At the DFT-r2SCAN level, Fe₆CoAu₂ in I4/mmm shows a density of 11.14 g/cm³, an energy above competing phases of 24 meV/atom, a cohesive energy of 4.43 eV/atom and a states at Fermi level of 0.50 per eV per atom.
At the DFT-r2SCAN level, the (102) NaCu₅Cd₂Ga₄ surface in P4/mbm shows a surface energy of 0.83 J/m².
At the DFT-HSE06 level, Nd₂CoO₄ in I4/mmm (remark: 4f moments left out) shows a net magnetic moment of 0.00 μB per atom.
At the DFT-HSE06 level, Hg₃CrO₆ in R3m shows a calculated least direct gap of 3.02 eV.